Computed values

DFT-r2SCAN gives an O atom (bonded to 1 In, 1 Ga and 1 Zn; 2.91 Å from the defect) at interstitial H (charge -1; as a hydroxyl; nearest metals Ga at 2.5 Å, Zn at 2.7 Å, In at 2.8 Å, In at 3.1 Å and In at 3.1 Å) in amorphous InGaZnO$_4$ with a low mass density of 4.75 g cm⁻³ (remark: not checked against measurements; a learned potential made the glass; metals trap two of the electrons, and in HSE06 such forms are almost never as stable as charge +1; includes a lasting rearrangement of the glass; without the cell's charged background, about 0.2 eV higher per unit of positive charge; with the core hole its sign may differ) an initial-state oxygen 1s core-electron binding energy minus its mean value in the film without defects of 0.06 eV and an initial-state ΔBE(O 1s) vs. the same atom without the defect of 0.14 eV.
DFT-r2SCAN gives an O atom (bonded to 4 In; 2.66 Å from the defect) at an O vacancy (charge +2; the missing O was bonded to 4 In; nearest metals In at 2.5 Å, In at 2.6 Å, In at 2.6 Å, In at 2.8 Å and In at 3.3 Å) in a-In$_2$O$_3$ (remark: not checked against measurements; a learned potential made the glass; without the cell's charged background, about 0.2 eV higher per unit of positive charge; with the core hole its sign may differ) an initial-state oxygen 1s core-electron binding energy minus its mean value in the film without defects of 0.26 eV and an initial-state ΔBE(O 1s) vs. the same atom without the defect of 0.22 eV.
DFT-r2SCAN gives an O atom (bonded to 2 In and 1 Ga; 2.92 Å from the defect) at an O vacancy holding two H (charge 0; as two H on metals; the missing O was bonded to 3 In and 1 Zn; nearest metals In at 1.9 Å, In at 2.5 Å, In at 2.5 Å, Zn at 2.6 Å and In at 3.6 Å) in amorphous In-Ga-Zn oxide (In:Ga:Zn = 5:1:3) (remark: not checked against measurements; a learned potential made the glass; with the core hole its sign may differ) an initial-state oxygen 1s core-electron binding energy minus its mean value in the film without defects of 0.00 eV and an initial-state ΔBE(O 1s) vs. the same atom without the defect of 0.11 eV.
DFT-r2SCAN gives an O atom (bonded to 1 In, 1 Ga and 1 Zn; to 2 In, 1 Ga and 1 Zn without the defect; 1.54 Å from the defect) at interstitial H (charge +1; as a hydroxyl; nearest metals In at 2.3 Å, In at 2.6 Å, In at 2.7 Å, In at 2.7 Å and Ga at 3.0 Å) in amorphous In-Ga-Zn-O (In:Ga:Zn = 2:2:1) (remark: not checked against measurements; a learned potential made the glass; includes a lasting rearrangement of the glass; without the cell's charged background, about 0.2 eV higher per unit of positive charge; with the core hole its sign may differ) an initial-state oxygen 1s core-electron binding energy minus its mean value in the film without defects of -0.04 eV and an initial-state ΔBE(O 1s) vs. the same atom without the defect of 0.09 eV.